DFT results

* cubic In3Au2Mg3 in Pn-3m, no. 224: r2SCAN formation energy -0.21 eV per atom
* tetragonal lead chlorofluoride in P4_2/mmc, no. 131: HSE06 formation energy -1.63 eV per atom; vs experiment: PbClF (P4/nmm): formation enthalpy -534.7 kJ/mol (298 K)